Simulation summary

amorphous InGaZnO4 cooled from the melt at 270 K/ps, O atom (bonded to 3 Ga at 1.86 to 1.93 Å), pristine structure from quench run 5 by DFT-r2SCAN (remark: such values missed their lab check; a learned potential made the glass) -> quadrupole coupling C_Q of ¹⁷O 6.42 MHz, field-gradient asymmetry η 0.16